Calculated properties

Q: What does PET-OMat-S (machine-learned potential) give for Pd<sub>3</sub>Ge (P6<sub>3</sub>/mmc)?
A: The V/N is 15.2 A^3/atom.

Task: estimate the rVV10 result for C<sub>7</sub>H<sub>4</sub>Br<sub>2</sub>Se (P2<sub>1</sub>/m).
Answer: V/N 14.2 A^3/atom